When a free-standing (001) slab of antipolar orthorhombic (Pbca) ZrO$_2$ with 6 cation layers (indexed with a = 10.1 Å, b = 5.3 Å, c = 5.1 Å, no adsorbates, Gd-doped in the first cation layer, 2 Gd on Zr sites and 1 O vacancy per 53 Å² cell) is calculated with r2SCAN+rVV10 (remark: not checked against measurements; includes a lasting rearrangement of the host), the mean Gd ECoN is 5.15, the average length of the bonds formed by gadolinium is 2.272 Å, the average q$_{Bader}$(Gd) is 2.10 e, the shortest Gd–Gd distance is 4.16 Å, the shortest Gd–V_O distance is 2.40 Å and the bond-vector change averaged over bonds far from the dopants is 0.02 Å.
We ran r2SCAN+rVV10 on an unsupported (111) nanosheet comprising 6 cationic layers of m-Hf$_{0.5}$Zr$_{0.5}$O$_2$ (P21/c) (Hf and Zr in alternating planes, unpassivated surfaces, 2 Gd replacing Hf and 1 O vacancy per 49-Å² cell, dopants centrally placed) (remark: not checked against measurements) and found that its mean Gd ECoN is 6.3, its average length of the bonds formed by gadolinium is 2.290 Å, its average q$_{Bader}$(Gd) is 2.11 e, its shortest Gd–Gd distance is 3.61 Å, its shortest Gd–V_O distance is 1.93 Å and its bond-vector change averaged over bonds far from the dopants is 0.06 Å.